DFT results

Within GGA-PBEsol, wurtzite zinc sulphide [P6$_3$mc, #186] (uniaxially strained by +1.5% along [0001]) is found to have a lowest zone-center optical phonon frequency (negative if imaginary) of 72.67 cm^-1.
Within GGA-PBE, trigonal FeMn$_2$ [P$\bar{3}$m1, #164] (remark: doubtful) is found to have a lowest zone-center optical phonon frequency (negative if imaginary) of 128.5 cm^-1.
Within MACE-MPA-0 (machine-learned potential), LaPd3 [Pm-3m] (on the lattice of ScPd3) is found to have a lowest zone-center optical phonon frequency (negative if imaginary) of 117.0 cm^-1.
2H-WSe2 [P63/mmc] (+1.6% uniaxial strain along [1-100], other dimensions held) was studied in GFN1-xTB (tight binding), where its lowest zone-center optical phonon frequency (negative if imaginary) equals 21.23 cm^-1.